Calculations on Pb8S3Se4Te [#160] with DFT (r2SCAN) (remark: doubtful) yield an electron effective mass of 0.17 m0.
With DFT (r2SCAN), we obtain for SnGe5 [#8] an a of 7.143 Å, a lattice constant b of 4.128 Å, a lattice constant c of 10.11 Å, a D_calc of 5.365 g/cm³, a mean nearest-neighbour (NN) spacing of 2.486 Å and a mean nearest-neighbour (NN) distance of tin for a coordination number of 4 of 2.596 Å.
Calculations on Ge7Si [#8] (shear strain of +4.5% between the [100] and [010] directions) with GFN1-xTB (tight binding) yield an E(ε) − E(0) of 4.554 meV/atom and a shear stress σs of 1.316 GPa.
Calculations on Ba2TiSnO6 [Fm-3m] with BLYP yield an average volume per atom of 14.4 Å³/atom.
Calculations on GaAl3As3Sb [#156] with DFT (r2SCAN) yield an average volume per atom of 24.4 Å³/atom.
With CAM-B3LYP, we obtain for Sr2HfO4 [#55] a theoretical band gap Eg of 8.12 eV.
With DFT (PBEsol), we obtain for Ni7Ge [#225] an average volume per atom of 10.7 Å³/atom.
With PBEsol on HSE06 bands + spin-orbit coupling, we obtain for SiGe [#187] ((0001) plane strained biaxially by +0.5%) (remark: doubtful) a mean mobility of electrons over crystal directions at 300 K of 209.2 cm²/Vs, a μn (∥ strain plane, avg., 300 K) of 239.7 cm²/Vs, an out-of-plane electron mobility at 300 K under in-plane strain of 148.2 cm²/Vs, a one-third of the trace of the hole mobility tensor at 300 K of 4094 cm²/Vs and a mean mobility of holes parallel to the strained plane at 300 K of 5188 cm²/Vs.
Calculations on RbNaZnS2 [C2/c] with DFT (PBEsol) yield an average volume per atom of 25.0 Å³/atom.
Calculations on TlSiO3 [P-31m] with PBEsol+D3(BJ) yield a density of electronic states g(E) within roughly 0.2 eV on either side of the Fermi level of 0.044 states/eV per atom.
Calculations on RuIr3 [Pmmm] with DFT (PBEsol) yield a theoretical band gap Eg of 0.00 eV.
With DFT (r2SCAN), we obtain for Te2SeSO8 [#8] ((010) plane strained biaxially by +3%) (remark: doubtful: two programs disagree under PBEsol) a lattice constant c of 4.602 Å.